{"compound": "NbPt2", "space_group": "I4/mmm", "system": "(110) surface plane, 9.6 Å film", "method": "HSE06 hybrid DFT", "calculated E_gap [eV]": 0.00}
{"compound": "Ca3Cu7MgZn", "space_group": "R3m", "method": "r2SCAN meta-GGA", "calculated E_gap [eV]": 0.00}
{"compound": "Al2Au4CuMg", "space_group": "R-3m", "system": "(10-10) surface plane, 3.9 Å film", "method": "HSE12", "calculated E_gap [eV]": 0.00}
{"compound": "FeTaV", "space_group": "Imma", "method": "HSE06 hybrid DFT", "calculated E_gap [eV]": 0.00}